Crystal	Symmetry	Case	Method	Remark	Eb,n (classical, CC diagram, q = +1 before capture) [eV]
monoclinic HfO2	P21/c	In on Hf's site next to a vacancy of O, on the O site with 3 Hf neighbours at a mean 2.08 Å, net spin 0 μB at charge +1 and 1 μB at charge 0	DFT-r2SCAN	one charge is never the lowest (negative U); from an extrapolated curve; such barriers missed their lab check, and real ones can be far lower	0.03